Simulation summary

Compound & Symmetry & Case & Theory & Remark & Highest zone-center phonon [cm⁻¹] \\
\hline
In₄GaAsSb₄ & #44 & - & PBEsol & without LO-TO splitting & 205 \\
CdSnPAs & #24 & +1% biaxial strain in the (100) plane & PBEsol & without LO-TO splitting & 314 \\
PdAuIn₂ & #123 & - & HSE06 & without LO-TO splitting & 149 \\
Sr₂LaBiO₆ & #148 & on the lattice of Ca2LaBiO6 & SevenNet-l3i5 (machine-learned potential) & without LO-TO splitting & 643 \\
Rb₂CaF₄ & #139 & - & PET-MAD-S 1.6 (machine-learned potential) & without LO-TO splitting & 441 \\
Cs₃RbAu₂P₂ & #6 & +3% biaxial strain in the (001) plane & PBEsol & without LO-TO splitting & 297 \\
Ge₂STe & #166 & - & PET-OMAD-S (machine-learned potential) & without LO-TO splitting & 234 \\
tetragonal CaCl₂ & - & - & PBEsol & without LO-TO splitting & 249 \\
Cs₂LiIrCl₆ & #225 & - & PET-MAD-S 1.6 (machine-learned potential) & without LO-TO splitting & 320 \\
HgZn₄SeTe₄ & #8 & +1.5% biaxial strain in the (001) plane & PBEsol & without LO-TO splitting & 204 \\
MgZn₄Se₄Te & #44 & - & PBEsol & without LO-TO splitting & 323 \\
BaTiTa2O8 & P-3m1 & on the lattice of BaTiV2O8 & r²SCAN & without LO-TO splitting & 1077 \\